Calculated properties

compound, case, method, remark, result
the reaction cyclo[C(C(C)(CH))CCC(CH3)(O)CHCH]* → cyclo[C(C(C)2)CCC(CH3)(O)CHCH]* + H* on Ru(10-11), -, harmonic transition-state theory on r²SCAN+rVV10//rev-vdW-DF2, the same calculation in rev-vdW-DF2 missed its lab check on barriers, "lg(k_fwd/s⁻¹) at 200 °C 4.7; lg(k_fwd/s⁻¹) at 300 °C 6.2; lg(k_fwd/s⁻¹) at 400 °C 7.3; log10 of the reverse rate coefficient in s⁻¹ per surface site at 300 °C, for unit coverages of the reacting species 6.8"
surface dissociation step CH3OH* + * → CH3O* + H* on Co/Si-terminated CoSi(100), -, harmonic transition-state theory on optB88-vdW//rev-vdW-DF2, the same calculation in rev-vdW-DF2 missed its lab check on barriers, "lg(k_fwd/s⁻¹) at 200 °C 5.9; lg(k_fwd/s⁻¹) at 300 °C 7.0; lg(k_fwd/s⁻¹) at 400 °C 7.9; log10 of the reverse rate coefficient in s⁻¹ per surface site at 300 °C, for unit coverages of the reacting species 2.7; base-10 logarithm of the reactive sticking coefficient at 300 °C -2.3"
surface dissociation step CH3CHCHC* + * → CH2CHCHC* + H* on N/Ti-terminated TiN(100), -, harmonic transition-state theory on rev-vdW-DF2, this method missed its lab check on barriers, "lg(k_fwd/s⁻¹) at 200 °C 1.1; lg(k_fwd/s⁻¹) at 300 °C 3.0; lg(k_fwd/s⁻¹) at 400 °C 4.4; log10 of the reverse rate coefficient in s⁻¹ per surface site at 300 °C, for unit coverages of the reacting species 7.8"
the reaction PF2* → PF* + F* on Al/Rh-terminated RhAl(110), -, harmonic transition-state theory on RPBE//rev-vdW-DF2, the saddle has no imaginary mode on a rigid slab, "lg(k_fwd/s⁻¹) at 200 °C 8.9; lg(k_fwd/s⁻¹) at 300 °C 9.7; lg(k_fwd/s⁻¹) at 400 °C 10.2; log10 of the reverse rate coefficient in s⁻¹ per surface site at 300 °C, for unit coverages of the reacting species 9.7"
reaction Rh(cod)* + O* → Rh* + cyclo[CH(O)CH2CH2CHCHCH2CH2CH]* on Rh(111), "cod: 1,5-cyclooctadiene", harmonic transition-state theory on optB88-vdW//rev-vdW-DF2, "the same calculation in rev-vdW-DF2 missed its lab check on barriers; a much lower path may exist; only an estimate, as no saddle converged", "log10 of the site-normalized forward rate constant in s⁻¹ at unit coverages, 200 °C -14.4; log10 of the site-normalized forward rate constant in s⁻¹ at unit coverages, 300 °C -9.9; log10 of the site-normalized forward rate constant in s⁻¹ at unit coverages, 400 °C -6.7; log10 of the reverse rate coefficient in s⁻¹ per surface site at 300 °C, for unit coverages of the reacting species 4.7"
"SiHCl3* -> SiHCl2* + Cl* on IrSi(011) with Si termination, in the b < a < c setting", -, harmonic transition-state theory on rev-vdW-DF2, "this method missed its lab check on barriers; the path may rise further; only an estimate, as no saddle converged", "lg(k_fwd/s⁻¹) at 200 °C 10.8; lg(k_fwd/s⁻¹) at 300 °C 11.0; lg(k_fwd/s⁻¹) at 400 °C 11.2; log10 of the reverse rate coefficient in s⁻¹ per surface site at 300 °C, for unit coverages of the reacting species -4.0; base-10 logarithm of the reactive sticking coefficient at 300 °C -1.0"
H2O* + F* -> HF* + OH* step on the Al-terminated θ-CuAl2(001) slab, -, harmonic transition-state theory on rev-vdW-DF2, this method missed its lab check on barriers; a lower minimum lies just before the saddle, "log10 of the site-normalized forward rate constant in s⁻¹ at unit coverages, 200 °C 6.8; log10 of the site-normalized forward rate constant in s⁻¹ at unit coverages, 300 °C 8.0; log10 of the site-normalized forward rate constant in s⁻¹ at unit coverages, 400 °C 8.9"
reaction cyclo[CH(SiI)CHCHCHCH]* → (Cp)* + SiI* on Si-terminated Mo3Si(110), -, harmonic transition-state theory on optB88-vdW//rev-vdW-DF2, "the same calculation in rev-vdW-DF2 missed its lab check on barriers; the barrier may be far too high, as the path may not begin at the reactant's lowest pose; no saddle was found on the path", "lg(k_fwd/s⁻¹) at 200 °C 5.8; lg(k_fwd/s⁻¹) at 300 °C 7.2; lg(k_fwd/s⁻¹) at 400 °C 8.2; log10 of the reverse rate coefficient in s⁻¹ per surface site at 300 °C, for unit coverages of the reacting species 6.1"
N2* → 2 N* on W(110), -, harmonic transition-state theory on r²SCAN+rVV10//rev-vdW-DF2, the same calculation in rev-vdW-DF2 missed its lab check on barriers, "lg(k_fwd/s⁻¹) at 200 °C 8.9; lg(k_fwd/s⁻¹) at 300 °C 9.7; lg(k_fwd/s⁻¹) at 400 °C 10.2; log10 of the reverse rate coefficient in s⁻¹ per surface site at 300 °C, for unit coverages of the reacting species -10.5; base-10 logarithm of the reactive sticking coefficient at 300 °C 0.0"
TiBr(ads) → Ti(ads) + Br(ads) on γ-TiAl(110) (Al-terminated), -, harmonic transition-state theory on rev-vdW-DF2, this method missed its lab check on barriers, "lg(k_fwd/s⁻¹) at 200 °C 2.6; lg(k_fwd/s⁻¹) at 300 °C 4.3; lg(k_fwd/s⁻¹) at 400 °C 5.5; log10 of the reverse rate coefficient in s⁻¹ per surface site at 300 °C, for unit coverages of the reacting species 11.9"
SiClCH3* dissociation to SiCH3* + Cl* at the (111) surface of copper, -, harmonic transition-state theory on RPBE//rev-vdW-DF2, -, "lg(k_fwd/s⁻¹) at 200 °C 7.9; lg(k_fwd/s⁻¹) at 300 °C 8.7; lg(k_fwd/s⁻¹) at 400 °C 9.3; log10 of the reverse rate coefficient in s⁻¹ per surface site at 300 °C, for unit coverages of the reacting species 9.7"
elementary step SiCl4* → SiCl3* + Cl* on the Si-terminated (011) surface of MnP-type RhSi (axes b < a < c), -, harmonic transition-state theory on optB88-vdW//rev-vdW-DF2, the same calculation in rev-vdW-DF2 missed its lab check on barriers, "lg(k_fwd/s⁻¹) at 200 °C 3.3; lg(k_fwd/s⁻¹) at 300 °C 4.9; lg(k_fwd/s⁻¹) at 400 °C 6.0; log10 of the reverse rate coefficient in s⁻¹ per surface site at 300 °C, for unit coverages of the reacting species -6.7; base-10 logarithm of the reactive sticking coefficient at 300 °C -6.3"
reaction H2* + Cl* → HCl* + H* on Si-terminated ZrSi2(021) (axes c < a < b), -, harmonic transition-state theory on optB88-vdW//rev-vdW-DF2, the same calculation in rev-vdW-DF2 missed its lab check on barriers, "log10 of the site-normalized forward rate constant in s⁻¹ at unit coverages, 200 °C -0.3; log10 of the site-normalized forward rate constant in s⁻¹ at unit coverages, 300 °C 2.1; log10 of the site-normalized forward rate constant in s⁻¹ at unit coverages, 400 °C 3.8; log10 of the reverse rate coefficient in s⁻¹ per surface site at 300 °C, for unit coverages of the reacting species 10.2"
reaction Mo(N(CH3)2)4* → Mo(N(CH3)2)3* + N(CH3)2* on Mo(110), -, harmonic transition-state theory on optB88-vdW//rev-vdW-DF2, the same calculation in rev-vdW-DF2 missed its lab check on barriers, "lg(k_fwd/s⁻¹) at 200 °C 12.5; lg(k_fwd/s⁻¹) at 300 °C 12.6; lg(k_fwd/s⁻¹) at 400 °C 12.6; log10 of the reverse rate coefficient in s⁻¹ per surface site at 300 °C, for unit coverages of the reacting species -2.5; base-10 logarithm of the reactive sticking coefficient at 300 °C 0.0"
MoI4* + SiI3* → MoI3* + SiI4* on Mo5Si3(110) (Si termination), -, harmonic transition-state theory on r²SCAN+rVV10//rev-vdW-DF2, "the same calculation in rev-vdW-DF2 missed its lab check on barriers; close to its periodic image, so may depend on the cell's size; the saddle is only one stage's, and another may be higher; DFT didn't follow the whole path", "log10 of the site-normalized forward rate constant in s⁻¹ at unit coverages, 200 °C -9.0; log10 of the site-normalized forward rate constant in s⁻¹ at unit coverages, 300 °C -5.1; log10 of the site-normalized forward rate constant in s⁻¹ at unit coverages, 400 °C -2.4; log10 of the reverse rate coefficient in s⁻¹ per surface site at 300 °C, for unit coverages of the reacting species -23.7"
the reaction SiF* → F* + Si* on Si-terminated NbSi2(10-12), -, harmonic transition-state theory on optB88-vdW//rev-vdW-DF2, the same calculation in rev-vdW-DF2 missed its lab check on barriers; the surface itself rearranges, "lg(k_fwd/s⁻¹) at 200 °C -0.2; lg(k_fwd/s⁻¹) at 300 °C 2.0; lg(k_fwd/s⁻¹) at 400 °C 3.6; log10 of the reverse rate coefficient in s⁻¹ per surface site at 300 °C, for unit coverages of the reacting species 4.0"
CHNH2* dissociation to CHNH* and H* on NiSi(010) with mixed Ni/Si termination (indexed with b < a < c), -, harmonic transition-state theory on optB88-vdW//rev-vdW-DF2, the same calculation in rev-vdW-DF2 missed its lab check on barriers, "lg(k_fwd/s⁻¹) at 200 °C 5.5; lg(k_fwd/s⁻¹) at 300 °C 6.9; lg(k_fwd/s⁻¹) at 400 °C 7.8; log10 of the reverse rate coefficient in s⁻¹ per surface site at 300 °C, for unit coverages of the reacting species 3.5"
decomposition of surface-bound PF2 to PF* and F* on Ru/Si-terminated CsCl-type RuSi (110), -, harmonic transition-state theory on rev-vdW-DF2, this method missed its lab check on barriers, "lg(k_fwd/s⁻¹) at 200 °C 4.6; lg(k_fwd/s⁻¹) at 300 °C 6.0; lg(k_fwd/s⁻¹) at 400 °C 7.0; log10 of the reverse rate coefficient in s⁻¹ per surface site at 300 °C, for unit coverages of the reacting species 7.1"
surface dissociation step AlHI2* + * → AlI2* + H* on Al/Co-terminated CoAl(110), -, harmonic transition-state theory on rev-vdW-DF2, "this method missed its lab check on barriers; an adsorbate has partly split; only an estimate, as no saddle converged", lg(k_fwd/s⁻¹) at 200 °C 8.2; lg(k_fwd/s⁻¹) at 300 °C 8.9; lg(k_fwd/s⁻¹) at 400 °C 9.4
SiH2I2* → SiH2I* + I* on the Si-terminated NiSi2(111) surface, -, harmonic transition-state theory on rev-vdW-DF2, this method missed its lab check on barriers, "lg(k_fwd/s⁻¹) at 200 °C 10.3; lg(k_fwd/s⁻¹) at 300 °C 10.7; lg(k_fwd/s⁻¹) at 400 °C 10.9; log10 of the reverse rate coefficient in s⁻¹ per surface site at 300 °C, for unit coverages of the reacting species 1.1; base-10 logarithm of the reactive sticking coefficient at 300 °C -1.8"
Si2Cl6(ads) → 2 SiCl3(ads) on TaSi2(10-12) with Si termination, -, harmonic transition-state theory on r²SCAN+rVV10//rev-vdW-DF2, "the same calculation in rev-vdW-DF2 missed its lab check on barriers; a lower path, on which other bonds change too, may exist; DFT didn't follow the whole path", "lg(k_fwd/s⁻¹) at 200 °C 3.0; lg(k_fwd/s⁻¹) at 300 °C 4.7; lg(k_fwd/s⁻¹) at 400 °C 5.9; log10 of the reverse rate coefficient in s⁻¹ per surface site at 300 °C, for unit coverages of the reacting species -6.6; base-10 logarithm of the reactive sticking coefficient at 300 °C -8.0"
surface dissociation step CH4* + * → CH3* + H* on Co/Si-terminated CoSi2(110), -, harmonic transition-state theory on r²SCAN+rVV10//rev-vdW-DF2, the same calculation in rev-vdW-DF2 missed its lab check on barriers, "lg(k_fwd/s⁻¹) at 200 °C 1.2; lg(k_fwd/s⁻¹) at 300 °C 2.7; lg(k_fwd/s⁻¹) at 400 °C 3.8; log10 of the reverse rate coefficient in s⁻¹ per surface site at 300 °C, for unit coverages of the reacting species 4.2; base-10 logarithm of the reactive sticking coefficient at 300 °C -8.2"
reaction cyclo[CCHCHCHCH]* → cyclo[CCCHCHCH]* + H* on Al-terminated Al3Ti(110), -, harmonic transition-state theory on rev-vdW-DF2, this method missed its lab check on barriers, "lg(k_fwd/s⁻¹) at 200 °C 4.7; lg(k_fwd/s⁻¹) at 300 °C 6.1; lg(k_fwd/s⁻¹) at 400 °C 7.1; log10 of the reverse rate coefficient in s⁻¹ per surface site at 300 °C, for unit coverages of the reacting species 4.2"
the reaction Co(CO)(NO)* → Co(NO)* + CO* on Co(0001), -, harmonic transition-state theory on rev-vdW-DF2, this method missed its lab check on barriers; a ligand is bound by another atom than usual, "lg(k_fwd/s⁻¹) at 200 °C 9.6; lg(k_fwd/s⁻¹) at 300 °C 10.2; lg(k_fwd/s⁻¹) at 400 °C 10.7; log10 of the reverse rate coefficient in s⁻¹ per surface site at 300 °C, for unit coverages of the reacting species 11.5"